DFT results

formula & symmetry & system & experimental value & theory & remark & result \\
\hline
trigonal Sc$_{3}$GeS$_{2}$ & No. 164 & Ta at the Sc position (next to 6 S), 16.7% Ta & - & DFT-HSE06 & - & density of states within about 0.4 eV of the Fermi level 0.322 states/eV per atom \\
cubic CaMgAgGa & No. 216 & Au at the Ag position, 1 in 8 & - & DFT (LDA) & - & density of states within about 0.4 eV of the Fermi level 0.447 states/eV per atom \\
Ni$_{2}$GaP & - & (010)-oriented slab, about 8 Å thick (on the ordered crystal's own axes), with As for the outermost P & - & DFT-r2SCAN & - & density of states within about 0.2 eV of the Fermi level 0.480 states/eV per atom \\
LiBa2CuP2 & P-6m2 & (11-20) surface, 4.3 Å film & - & WC & - & theoretical smallest direct gap 0.922 eV \\
monoclinic MgZn$_{3}$S$_{2}$Te$_{2}$ & No. 6 & Se at the S position (next to 1 Mg and 3 Zn), 1 in 8 & - & PET-MAD-S 1.6 (machine-learned potential) & - & substitution energy 0.2 eV \\
SrAg2In5 & Immm & (010) surface, 12.2 Å film & - & DFT-HSE06 & - & density of states within about 0.2 eV of the Fermi level 0.339 states/eV per atom \\
chloromagnesite (magnesium chloride) & - & ultrathin sheet, 4 layers & bulk MgCl2 (R-3m): band gap 9.2 eV & HSE06+D3 & - & theoretical smallest direct gap 7.199 eV \\
Mg2La4HgSn & Pmmm & - & - & r2SCAN+D3(BJ) & - & formation energy -0.4 eV per atom \\
trigonal Sn$_{3}$Pt$_{2}$S$_{8}$Se$_{2}$ & No. 156 & neutral S vacancy (site 4 of 8), 60-atom cell, from the pure elements & - & HSE06+D3(BJ) & doubtful: it includes the strain energy of another functional's geometry & formation energy 2.9 eV \\
monoclinic Cr$_{5}$S$_{8}$ & No. 12 & neutral interstitial N, 26-atom cell, Cr-rich & - & PET-OMat-S (machine-learned potential) & not the ground state & formation energy 1.9 eV \\
tetragonal La$_{3}$ScZn$_{4}$ & No. 123 & Ti at the Sc position, 1 in 4 & - & TM & doubtful: it includes the strain energy of another functional's geometry & substitution energy 0.4 eV \\
triclinic BaSrCu$_{2}$O$_{4}$ & No. 2 & - & - & MACE-MPA-0 (machine-learned potential) & - & shear modulus (Hill average) 37.95 GPa; Young's modulus (Hill average) 98.91 GPa; highest zone-centre vibration of the computed cell 535.9 cm⁻¹; energy of mixing from SrCuO2 and BaCuO2 in the Cmcm structure 14.10 meV/atom; Poisson's ratio (Hill average) 0.303; longitudinal speed of sound in a polycrystal 4.978 km/s \\
tetragonal silver chloride & No. 136 & (1 1 0) slab, 17.5 Å film & - & DFT-PBEsol & - & mean distance to the nearest neighbour 2.480 Å; distance between the film's outermost nuclei 13.85 Å; shortest distance between two atoms 2.368 Å \\
HfTi7N4 & Imm2 & (010) surface, 3.5 Å film & - & MACE-MPA-0 (machine-learned potential) & - & surface energy 2.1 J/m² \\
rhombohedral Mo$_{3}$PtS$_{4}$Te$_{4}$ & No. 160 & - & - & revTPSS & doubtful: it includes the strain energy of another functional's geometry & formation energy -0.5 eV per atom \\
monoclinic hafnium disilicide & No. 15 & Be at the Si position (next to 4 Hf and 4 Si), 1 in 20 & - & PET-OMat-S (machine-learned potential) & - & substitution energy 0.7 eV \\
In3Sn & I4/mmm & - & - & DFT-PBEsol & without LO-TO splitting & highest zone-center phonon frequency 109 cm⁻¹ \\
cubic NaCrF$_{6}$ & No. 225 & (0 0 1) slab, 4.1 Å film & - & DFT (LDA) & - & largest spin moment on one atom 0.924 μB \\
Hf2TiGe2 & P4/mbm & - & - & DFT (LDA) & - & density of states within about 0.2 eV of the Fermi level 0.873 states/eV per atom \\
tetragonal HfTiB$_{4}$ & No. 119 & (1 0 0) slab, 9.5 Å film & - & DFT-r2SCAN & - & mean distance to the nearest neighbour 1.961 Å; distance between the film's outermost nuclei 8.204 Å; shortest distance between two atoms 1.702 Å \\
TiV2Sb & P42/mmc & neutral V-on-Ti antisite, 32-atom cell & - & DFT-PBEsol & - & density of states within about 0.4 eV of the Fermi level 1.159 states/eV per atom \\
monoclinic TiMo$_{8}$ & No. 12 & (1 0 0) slab, 12.0 Å film & - & DFT (LDA) & - & density of states within about 0.2 eV of the Fermi level 0.647 states/eV per atom \\
monoclinic La$_{2}$Pt$_{2}$NiPd$_{7}$ & No. 12 & - & - & DFT-PBEsol & - & longitudinal speed of sound in a polycrystal 4.564 km/s; transverse speed of sound in a polycrystal 2.287 km/s; elastic Debye temperature 293.8 K \\
tetragonal YGaAl$_{6}$N$_{8}$ & No. 111 & - & - & B1WC & - & theoretical widest gap near the Fermi level 3.878 eV; theoretical gap between filled and empty levels 3.878 eV \\